- monoclinic AlLiO8Se2 (C2, No. 5), (112) surface: r²SCAN (remark: perhaps lowered by a distortion) surface energy γ 0.56 J/m²
- tetragonal Ni8Sn (I4/mmm, No. 139), (110) surface: PBEsol surface energy γ 2.06 J/m²
- rhombohedral Fe9Ge4Hf2Si2 (R-3m, No. 166), (0001) surface: r²SCAN surface energy γ 1.49 J/m²
- monoclinic MgSi (P2_1/m, No. 11), (10-2) surface: r²SCAN surface energy γ 0.82 J/m²
- hexagonal aluminum arsenate (AlAsO4) (P-62c, No. 190), (21-30) surface: r2SCAN+rVV10 surface energy γ 0.09 J/m²
- monoclinic GaHf3InSiTa2 (P2_1/m, No. 11), (001) surface: r²SCAN surface energy γ 1.94 J/m²
- YPtAuCd (F-43m), (111) surface: r2SCAN+rVV10 surface energy γ 1.35 J/m²
- tetragonal CO4Si (I-4, No. 82), (112) surface: r²SCAN surface energy γ 1.17 J/m²
- orthorhombic B4Be4Nb3Ta (Pmm2, No. 25), (112) surface: r²SCAN surface energy γ 3.39 J/m²
- tetragonal AlCrInMnTi4 (P4/mmm, No. 123), (001) surface: r²SCAN surface energy γ 1.61 J/m²
- orthorhombic F2MgMn2Na2P2 (Cmce, No. 64), (100) surface: r²SCAN (remark: may be polar) surface energy γ 0.93 J/m²
- trigonal LiS4ScZn2 (P-3m1, No. 164), (01-12) surface: r2SCAN+rVV10 surface energy γ 0.65 J/m²
- monoclinic AlCo3NiSi3 (Pm, No. 6), (101) surface: r²SCAN surface energy γ 2.00 J/m²
- trigonal LiS3Sc2 (P-3m1, No. 164), (10-13) surface: r²SCAN surface energy γ 0.57 J/m²
- Co5AlSi2 (Immm), (112) surface: r²SCAN surface energy γ 2.20 J/m²
- orthorhombic HgMg3O4 (Pmn2_1, No. 31), (120) surface: r²SCAN surface energy γ 1.15 J/m²
- monoclinic Li2NbO6Ru (Pc, No. 7), (010) surface: r²SCAN surface energy γ 1.21 J/m²
- orthorhombic GeP4Sn (Pbam, No. 55), (100) surface: r²SCAN surface energy γ 0.05 J/m²
- tetragonal AsLiMn (P4/nmm, No. 129), (102) surface: r2SCAN+rVV10 surface energy γ 0.85 J/m²
- BaC3P3O9NH10 (P-1), (110) surface: r²SCAN surface energy γ 0.27 J/m²
- hexagonal AlLaPt (P-6m2, No. 187), (10-12) surface: r²SCAN surface energy γ 1.03 J/m²
- tetragonal AgK5O2S (P4/mmm, No. 123), (201) surface: r2SCAN+rVV10 (remark: may be polar) surface energy γ 0.40 J/m²
- monoclinic B2Ba2F14Si (C2/m, No. 12), (021) surface: r²SCAN surface energy γ 0.34 J/m²
- orthorhombic AsB3P2 (Imm2, No. 44), (141) surface: r2SCAN+rVV10 surface energy γ 2.15 J/m²
- tetragonal InSn2V9 (P4_2/mmc, No. 131), (102) surface: r²SCAN surface energy γ 2.14 J/m²
- tetragonal Cr2Ga4Lu (I4/mmm, No. 139), (301) surface: PBEsol surface energy γ 1.55 J/m²
- Cs4CdSbAs (R3m), (11-20) surface: r²SCAN surface energy γ 0.22 J/m²
- trigonal magnesium telluride (MgTe) (P-3m1, No. 164), (10-12) surface: r2SCAN+rVV10 surface energy γ 0.14 J/m²
- PdTe6O13 (R-3), (3-1-21) surface: r2SCAN+rVV10 (remark: perhaps lowered by a distortion) surface energy γ 0.59 J/m²
- chalcopyrite MgSb2Si, (114) surface: r²SCAN surface energy γ 0.64 J/m²
- tetragonal BaCuFeO5Tm (P4mm, No. 99), (001) surface: r2SCAN+U (remark: may be polar) surface energy γ 1.24 J/m²
- orthorhombic CoLiPb10Pd10Zr10 (C222, No. 21), (010) surface: PBEsol surface energy γ 1.37 J/m²